Crystal  Symmetry  Case  Functional  Remark  Result
RuAl (ruthenium aluminide)  #221  randomly placed interstitial O atoms, concentration of 2.8 per 100 host sites  DFT-PBEsol  -  density 7.98 g/cc; volume dilatation referred to a perfect lattice of as many sites (uncertain by no less than 0.5 percentage points) 1.8 %
amorphous 10:1:1 indium-gallium-zinc oxide  -  In atom (neighbours O at 2.02, 2.03 and 2.06 Å; H at 1.79 Å; nearest metal Ga at 3.37 Å; 1.79 Å from the defect) at an O vacancy holding one H (charge +1; as H on metal; the missing O was bonded to 3 In; nearest metals In at 1.8 Å, In at 2.2 Å, In at 2.3 Å, In at 3.2 Å and In at 3.6 Å)  HSE06 ΔSCF on r²SCAN geometries  not checked against measurements; a learned potential made the glass; without the cell's charged background, about 0.2 eV higher per unit of positive charge  In 3d binding energy relative to the average for indium in the defect-free film 0.69 eV
clean (110) surface of tungsten  -  reaction ZrCl4 → ZrCl3* + Cl* at a full inhibitor layer of (dimethylamino)trimethylsilane (bound by SiMe3(NMe2) → SiC5H14N* + ½ H2; 2.0 per nm²), 1.48 nm² supercell  r²SCAN+rVV10  an unconfirmed saddle; the inhibitors move aside, over an unknown barrier  net Bader charge of the reacting Zr atom at the TS 1.73 e; net Bader charge of the reacting Cl atom at the TS -0.69 e
SiH₃CH₃* fragmentation step giving CH₃* + SiH₃* on a CoSi(100) slab with an Co/Si mixed termination  -  -  harmonic transition-state theory on RPBE//rev-vdW-DF2  it probably has a faster way to split  base-10 logarithm of the forward reaction rate constant in s⁻¹ at 200 °C 1.6; base-10 logarithm of the forward reaction rate constant in s⁻¹ at 300 °C 3.5; base-10 logarithm of the forward reaction rate constant in s⁻¹ at 400 °C 4.9; common logarithm of the rate constant of the back reaction in s⁻¹ per site, at 300 °C and unit coverages 5.1; reactive sticking coefficient at 300 °C (log10) -8.6
TiAlN2  I41/amd  Na migration by the interstitial mechanism, an ordered alloy  RPBE on r²SCAN geometries  not checked against measurements; a lower, disordered structure isn't counted  Em along [001] 1.27 eV; 3D migration barrier 1.27 eV; highest saddle-point energy along the Na diffusion path relative to bulk Na 10.26 eV; energy of the true interstitial relative to the lowest-energy configuration, in which it occupies a host site 1.11 eV; migration barrier for purely interstitial diffusion, without occupying a host lattice site 0.16 eV
homogeneous gas-phase silylation step MoO₂Cl₂ + Si₂Cl₆ → MoO₂(SiCl₃)Cl + SiCl₄  -  -  PW6B95-D3(BJ)//ωB97X-D3(BJ)  not checked against measurements; a species has a lower, rearranged form  enthalpy of reaction at 298 K 26.0 kJ mol⁻¹
gas-phase reaction InMe2(OiPr) + HF → InMeF(OiPr) + CH4  -  -  PBE0-D3(BJ)  -  absolute value of the TS imaginary frequency 953 1/cm; breaking F-H bond length in the transition state 1.136 angstrom; breaking In-C bond length in the transition state 2.352 angstrom; r‡(C···H), forming 1.448 angstrom; r‡(In···F), forming 2.253 angstrom
cleavage of the RuBr₂–CO bond in gas-phase RuBr₂(CO)  -  -  PBE0-D3(BJ)//ωB97X-D3(BJ)  not checked against measurements  ΔE_diss(0 K) 1.54 eV
Zr-doped SrTiO₃ perovskite (1 Zr replacing Ti per 4 f.u.)  -  (001) thin film with in-plane lattice fixed to that of LaNiO₃, P4 symmetry, pseudocubic notation with a ≤ b  DFT-PBEsol  the same calculation in r2SCAN+rVV10 missed its lab check; for one orientation of the dopants; the cell is polar, so this may be a frozen ferroelectric's response; r2SCAN+rVV10 missed a lab check of how strain shifts anatase's soft mode; omits the quantum motion that keeps real SrTiO3 non-polar  frequency of the soft mode polarized along a 145 1/cm; soft-mode frequency (E ∥ b) 145 1/cm; wavenumber of the soft transverse optical phonon polarised along c 134 1/cm; soft-mode fraction of the ionic dielectric constant along a 0.15; fraction of the b-axis ionic permittivity due to the soft mode 0.15; soft-mode share of the c-axis lattice permittivity 0.37
Cd-doped polar orthorhombic HfO₂ (Pca2₁) with Cd on 6.25% of cation sites and charge-compensating vacancies on 3.12% of O sites  -  zero external stress, single Hf₃₀Cd₂O₆₂ SQS cell, lowest-lying free (unconstrained) switching path found, 32-f.u. cell  HSE06 on r²SCAN+rVV10 geometries  not checked against measurements  transition-state energy for polarization switching, relative to the initial polar state 37.4 meV per formula unit
amorphous 2:2:1 indium-gallium-zinc oxide  -  hydroxyl's O at interstitial H (charge -1; with two electrons trapped on metals)  r²SCAN ΔSCF  a learned potential made the glass; without the cell's charged background, about 0.2 eV higher per unit of positive charge; some sites may ionize in a larger cell; some sites aren't minima in HSE06; some sites include a lasting rearrangement of the glass; most sites are probably less stable than at charge +1  mean O 1s core-level binding-energy shift over the 6 sites bonded to 3 In (relative to the O mean in the defect-free film) 0.83 eV; ΔEB(O 1s) averaged over the 4 sites with a first coordination shell of 1 In and 1 Ga, measured from the mean O value in the film without defects 1.30 eV; O 1s BE shift vs. the defect-free film's O mean (average of the 4 sites with 1 In, 1 Ga, and 1 Zn nearest neighbors) 1.25 eV
the gas-phase oxidative addition RhCl(PF3) + N2H4 → Rh(NH2)2Cl(PF3)  -  -  r²SCAN-D4//ωB97X-D3(BJ)  the same calculation in ωB97M-V missed its lab check on transition metals' reaction enthalpies; the path may end in a higher isomer of the product  enthalpy of reaction at 298 K -244.5 kJ mol⁻¹
Al₃V (vanadium trialuminide)  #139  antisite disorder, D0₂₂-type, Bragg-Williams order parameter 0.00, ordered: 1, random: 0  DFT-PBEsol  run without spin, though such a defect may be magnetic; a cell changed shape, which a film might not allow  density of states at the Fermi level 0.61 states/(eV atom); total energy per atom referenced to the perfect lattice 0.190 eV atom⁻¹
pristine rhodium (111) substrate  -  C atom (in C4H4S; bonded to H and C, and to 2 Rh of the surface) of reacted thiophene (rearranged), surface coverage 1.01 nm⁻²  PBEsol ΔSCF on r²SCAN+rVV10 geometries  its lab check passed, but had no case like this; other products may be lower  C 1s core-level binding energy relative to EF (calibrated against one experimental peak) 283.71 eV
α-Al2O3  R-3c  F on O's site next to interstitial H, charge -1, spin 1/2, about C1 symmetry, nucleus: Al with 1 H at 1.58 Å and 5 O at 1.88 to 2.15 Å, 3.6 Å from the atom with the most spin  r²SCAN on HSE06 geometries  this charge is never the stable one; the isotropic part lacks core polarization  ²⁷Al isotropic hyperfine coupling constant 286 MHz; ²⁷Al anisotropic hyperfine constant b (A∥ = a + 2b) 9.72 MHz
dimethylaluminium chloride adsorbed on adsorbate-free InAs(110)  -  non-dissociative adsorption, θ = 0.64 nm⁻²  rev-vdW-DF2//r²SCAN+rVV10  the same calculation in r2SCAN+rVV10 missed its lab check  adsorption energy relative to ½ [AlMe2Cl]2 -0.72 eV
polar orthorhombic (Pca21) HfO2 with Si on 6.25% of the cation sites  -  (111) film at -2% biaxial strain, one quasi-random Hf30Si2O64 cell, single domain, axis 1 the long one and 3 along the polarization as counted from fluorite  DFT (LDA)  not checked against measurements  d33,eff of a clamped film along the film normal -4.83 pm/V
dissociative electron attachment to gas-phase HfClBr₃ yielding HfBr₃⁻ + Cl  -  -  CCSD(T)//ωB97X-D3(BJ)  not checked against measurements  0 K thermochemical threshold energy 3.69 eV
a-InGaZnO₄ obtained at a quenching rate of 3 K ps⁻¹  -  O atom (bonded to 1 In, 1 Ga and 1 Zn; 3.18 Å from the defect) at an O vacancy (charge +2; the missing O was bonded to 3 In and 1 Zn; nearest metals In at 2.2 Å, In at 2.3 Å, In at 2.6 Å, Zn at 2.7 Å and Ga at 3.1 Å)  DFT-r2SCAN  such values missed their lab check; a learned potential made the glass  oxygen-17 quadrupolar coupling C_Q 4.34 MHz; quadrupole asymmetry parameter η 0.33
the gas-phase dissociation PhPO3H2⁻ → C6H6O2P⁻ (SMILES O=[P](O)c1ccccc1) + OH  -  parent molecule: phenylphosphonic acid  ωB97M-V//ωB97X-D3(BJ)  not checked against measurements; the ion is at best metastable  fragmentation energy at 0 K 2.83 eV
AlN in the flat-layer P6_3/mmc-type hexagonal structure (planarity imposed), cation sites 12.5% occupied by Ge and 4.17% vacant for charge neutrality  -  zero external stress, random alloy modelled by one Al₄₀Ge₆N₄₈ SQS  r²SCAN+rVV10  -  average volume per cation 19.58 Å^3; axial ratio 1.273
oxygen vacancy near the a-ZrO₂/a-Al₂O₃ interface  -  at a depth of 0.9 Å in amorphous Al₂O₃ from interface 1, with 2 Al and 1 Zr nearest neighbors  DFT-r2SCAN  one site in one model; includes a wider rearrangement of the stack; not converged with the cell's size; a lower structure may be missing; the same calculation in HSE06 missed its lab check  effective correlation energy U_eff at charge state +1 -0.54 eV
Ge (germanium)  -  H interstitial paired with the O interstitial, at the measured lattice, charge +1, C2 symmetry, local vibrational mode: the 2nd highest of 5, a bend or wag of H across its bond to O  DFT-HSE06  -  vibrational wavenumber in the harmonic approximation using a cell with 64 sites and a single k point 1115 1/cm
aqueous conversion of [Zn(C4H4O6)(OH)(H2O)4]⁻ (octahedral, singlet, ligand bound by 1 carboxyl O, protonated at alcohol O ×2) to [Zn(C4H4O6)(OH)(H2O)3]⁻ (trigonal bipyramidal, singlet, ligand bound by 1 carboxyl O, protonated at alcohol O ×2)  -  balanced by liquid water; ligand, in any protonation state: L-tartrate  ωB97M-V/SMD//B3LYP-D4 with 12 explicit outer waters and a learned potential's vibrations  not checked against measurements; unsure by about 10 kJ/mol  standard Gibbs free energy change at 25 °C 10.0 kJ mol⁻¹